First-principles data

1. MgCuP (P63/mmc), In substituting for Mg, 1 in 24: r²SCAN length of lattice vector a 3.896 Å, lattice constant c 7.156 Å, ⟨d⟩ from the doped site to its 12 NNs 2.986 Å, change in average atomic volume 1.296 %